The reaction Si-H* + CoCp2 → Si-Co(C5H5)* + CpH (ligand exchange on a hydrogen-ended surface) on Si(100)-(2×1), with one H on each dimer atom (1.18 nm² cell) was studied in r2SCAN+rVV10 (remark: its electronic state is in doubt), where its zero-point correction to the reaction energy (from the separated reactants to the separated products) equals 0.04 eV.